Calculated properties

We ran transition-state theory on r²SCAN+rVV10 (no better than guessing on published processes) on the initial uptake of bis(ethylcyclopentadienyl)ruthenium after the inhibitor (dimethylamino)trimethylsilane (100 Pa; a layer with a one-molecule gap in each cell wherever it stays, which leaves SiOCH with none) on Si(100)-(2×1), with one OH and one H on each dimer, and every OH on the same side of the row versus methylated amorphous SiO2 (a model of SiOCH), with 2.8 Si-CH3 and 1.4 OH per nm² (precursor at 10 Pa) (remark: this method missed its lab check on sticking probabilities; first steps on ideal surfaces, not a film's selectivity; one patch of a glass that a learned potential made; the slab may have a lower form; this approach missed its lab check on selectivity; uptake on SiOCH may be too high) and found that its log10 of the uptake rate on hydroxylated Si over that on SiOCH (250 °C) is -14.5 and its log10 of the uptake rate on hydroxylated Si over that on SiOCH (350 °C) is -13.3.